First-principles data

Within rev-vdW-DF2, the reaction SiIN(C(CH3)(NCH3))(CH3)* → SiN(C(CH3)(NCH3))(CH3)* + I* on Si-terminated CoSi2(111) (remark: not checked against measurements) is found to have a reaction energy (each species adsorbed separately) of -0.40 eV.
the dissociation step *CH₂NC → *CH₂ + *CN on the (100) facet of CoSi terminated by both Co and Si was studied in r2SCAN+rVV10//rev-vdW-DF2 (remark: not checked against measurements; the slab's lower magnetic state isn't used), where its reaction energy (each species adsorbed separately) equals -0.08 eV.
Within rev-vdW-DF2//r2SCAN+rVV10, the reaction [C2H3O2]* + MoCl5 → Cl* + [C2H3O2]MoCl4 at a full inhibitor layer of acetic acid (bound by AcOH + NH2* → C2H3O2* + NH3; 4.3 per nm²), less one molecule per cell, on amorphous Si₃N₄ film surface with NH₂ and NH site densities of 4.3 and 4.3 nm⁻², respectively (1.16 nm² surface unit cell) (remark: not checked against measurements; its edge-sharing tetrahedra may be unusually reactive; its electronic state is in doubt; one patch of a glass that a learned potential made; the slab has a lower form) is found to have a reaction energy (from the separated reactants to the adsorbed products) of -0.26 eV.
Within rev-vdW-DF2, C₂H₂(a) → 2 CH(a) over Ru(101̄5) (remark: not checked against measurements) is found to have a reaction energy (each species adsorbed separately) of -0.38 eV.
Within PBE0-D3(BJ) on r2SCAN+rVV10 geometries, the reaction Mg-O + HF → Mg-F + H-O of one molecule with one Mg-O bond in non-crystalline MgSiO₃ (one site picked for a low TS, d(Mg–O) = 2.03 Å, CN(attacked Mg) = 5 O, CN(leaving O) = 1 Si + 2 Mg, angles to the bond at O = 132°, 134°) (remark: the same calculation in r2SCAN+rVV10 missed its lab check on reaction energies; a learned potential made the glass; other bonds change too; the search is unsure in glasses with a metal; the molecule falls apart with no barrier; the attacked bond doesn't fully break) is found to have a reaction energy (from the free gas and the empty glass, negative if favourable) of -1.31 eV.
The reaction Ti-O + H2O → Ti-OH + H-O of one molecule with one Ti-O bond in non-crystalline TiO₂ (attack on Ti bonded to 6 O, cleaving one typical 1.92 Å bond to O that links 3 Ti, at 97° and 155° to that bond) was studied in r2SCAN on r2SCAN+rVV10 geometries (remark: the same calculation in r2SCAN+rVV10 missed its lab check on reaction energies; a learned potential made the glass; other bonds change too; the search is unsure in glasses with a metal; the attacked bond doesn't fully break), where its reaction energy (from the free gas and the empty glass, negative if favourable) equals 0.58 eV.
The reaction Mo(NMe2)4 → Mo(NMe2)3* + NMe2* (Mo(NMe2)4 = tetrakis(dimethylamido)molybdenum) on clean platinum (111) surface (1.07 nm² surface unit cell) was studied in rev-vdW-DF2//r2SCAN+rVV10 (remark: not checked against measurements; its electronic state is in doubt; other bonds change too), where its reaction energy (from the separated reactants to the adsorbed products, with the surface annealed) equals -3.35 eV.
The reaction Si-O + HCl → Si-Cl + H-O of one molecule with one Si-O bond in methyl-terminated OSG (SiCOH) with Me/Si ≈ 0.67 (Si₂₇C₁₈O₄₅H₅₄ cell) (for one 1.63 Å Si–O bond selected for low transition-state energy, attacked Si coordinated by 3 O and 1 C, leaving O by 2 Si, Si–O–Si angle 140°) was studied in PBE0-D3(BJ) on r2SCAN+rVV10 geometries (remark: the same calculation in r2SCAN+rVV10 missed its lab check on reaction energies; the glass is a bond-switching model), where its reaction energy (from the free gas and the empty glass, negative if favourable) equals -0.23 eV.
Within HSE06-D3(BJ)//r2SCAN+rVV10, the etch step (*Ge)(*Si)SiCl2 + Cl(g) → (*Si)SiCl3 + *Ge• (Cl• breaking the Si-Ge back bond, from the Si side; once the site has reacted with 1 Cl2) on Si₀.₅Ge₀.₅(100)-(2×1) surface, each dimer atom capped by one Cl (surface unit cell of 1.22 nm²) (remark: not checked against measurements; includes the strain of a crowded layer; its electronic state is in doubt; one random arrangement of the alloy; without the halogen atom's spin-orbit coupling) is found to have a reaction energy (from the separated reactants to the product) of -2.32 eV.
Within optB88-vdW//rev-vdW-DF2, the splitting of surface-bound N₂H₄ into 2 surface-bound NH₂ fragments on molybdenum(110) with a pre-existing oxygen coverage of 10.7 atoms per nm² (1.12 nm² cell) (remark: not checked against measurements; the layer has a lower arrangement that the search missed) is found to have a reaction energy (each species adsorbed separately) of -2.28 eV.
The reaction Ru(tmm)(CO)3 → Ru(tmm)(CO)2* + CO* (Ru(tmm)(CO)3 = tricarbonyl(trimethylenemethane)ruthenium) at a full inhibitor layer of pyridine (bound by pyridine → C5H4N* + ½ H2; 4.7 per nm²) on clean tungsten (110) surface (1.48 nm² surface unit cell) was studied in rev-vdW-DF2//r2SCAN+rVV10 (remark: not checked against measurements; the inhibitors move aside, over an unknown barrier), where its reaction energy (from the separated reactants to the adsorbed products) equals 0.26 eV.
Within rev-vdW-DF2 on r2SCAN+rVV10 geometries, the reaction C=C + H2O → C(OH)-CH of one molecule with one C=C bond in hydrogen-containing amorphous carbon (36 at.% H, cell formula C₉₆H₅₄) (at one 1.34 Å bond picked for a low transition state, with the attacked C bonded to 3 C, and the double bond's other C to 1 H and 2 C at angles of 116° and 128° to the bond) (remark: the same calculation in r2SCAN+rVV10 missed its lab check on reaction energies; the glass is a bond-switching model) is found to have a reaction energy (from the free gas and the empty glass, negative if favourable) of -0.46 eV.